First-principles data

## Ru2TiSc [Fm-3m, cubic]
r²SCAN results
shear modulus μ: 85.2 GPa
Young's modulus E: 222 GPa
Poisson ratio: 0.31
theoretical density: 8.03 g/cm^3
K: 191 GPa
A^U: 0.58

## cubic Pu2O3
r²SCAN results
shear modulus μ: 44.9 GPa
Young's modulus E: 120 GPa
Poisson ratio: 0.34
theoretical density: 10.7 g/cm^3
K: 125 GPa
A^U: 0.17
experiment: density 10.5 g/cm³ (cubic, 298 K)

## In2Mg5Ba [Immm, orthorhombic]
r²SCAN results
shear modulus μ: 23.8 GPa
Young's modulus E: 58.5 GPa
Poisson ratio: 0.23
theoretical density: 3.65 g/cm^3
K: 36.0 GPa
A^U: 0.66

## MoW3 [Cmcm, orthorhombic]
r²SCAN results
shear modulus μ: 152 GPa
Young's modulus E: 393 GPa
Poisson ratio: 0.29
theoretical density: 17 g/cm^3
K: 309 GPa
A^U: 0.06

## NbRhGa [P63/mmc]
r²SCAN results
shear modulus μ: 72.1 GPa
Young's modulus E: 194 GPa
Poisson ratio: 0.34
theoretical density: 9.76 g/cm^3
K: 205 GPa
A^U: 0.94

## Pt2ScY [P21/m, monoclinic]
r²SCAN results
shear modulus μ: 37.4 GPa
Young's modulus E: 101 GPa
Poisson ratio: 0.35
theoretical density: 11 g/cm^3
K: 106 GPa
A^U: 1.6

## Pt3YP [I4mm, tetragonal]
r²SCAN results
shear modulus μ: 66.2 GPa
Young's modulus E: 177 GPa
Poisson ratio: 0.34
theoretical density: 13.5 g/cm^3
K: 184 GPa
A^U: 0.35

## Ru2CaCP [Cmcm, orthorhombic]
r²SCAN results
shear modulus μ: 73.2 GPa
Young's modulus E: 193 GPa
Poisson ratio: 0.32
theoretical density: 6.46 g/cm^3
K: 173 GPa
A^U: 0.47